Computed values

compound & space group & functional & theoretical minimum direct band gap [eV] \\
\hline
Ge2Bi2Se5 & P-3m1 & evGW0@r2SCAN & 0.617 \\